Crystal	Space group	System	Method	Remark	Isotropic ⁵⁷Fe hyperfine coupling a [MHz]	Axial ⁵⁷Fe hyperfine coupling b (A∥ = a + 2b) [MHz]
4H-SiC	P63mc	interstitial Fe, 4H polytype, charge 0, spin 1, about C3v symmetry, nucleus: Fe with 4 C at 1.83 to 2.05 Å and 6 Si at 2.21 to 2.33 Å, part of the defect and with the most spin	DD-PBE0 on HSE06 geometries	transition-metal guests' couplings missed their lab check; the orbital term is left out, and may be large	-12.1	3.72
monoclinic HfO2	P21/c	interstitial Fe, charge 0, spin 1, about C1 symmetry, nucleus: Fe with 3 O at 1.96 to 2.04 Å and 4 Hf at 2.55 to 2.75 Å, part of the defect and with the most spin	HSE06	transition-metal guests' couplings missed their lab check; the orbital term is left out, and may be large	-41.8	-6.79
rutile (titania)	-	iron atom occupying a titanium lattice site, charge +1, spin 3/2, about C2v symmetry, nucleus: Fe with 6 O at 1.77 to 2.04 Å, part of the defect and with the most spin	r2SCAN on HSE06 geometries	transition-metal guests' couplings missed their lab check; this charge is never the stable one; the ground state is unsure; the orbital term is left out, and may be large	-12.4	-0.75
diamond cubic elemental silicon	-	pair made of iron in an interstitial position and boron on a lattice site, charge +1, spin 2, about Cs symmetry, nucleus: Fe with 1 B at 2.17 Å and 9 Si at 2.44 to 2.87 Å, part of the defect and with the most spin	DD-PBE0 on HSE06 geometries	transition-metal guests' couplings missed their lab check; the orbital term is left out, and may be large	-10.4	1.76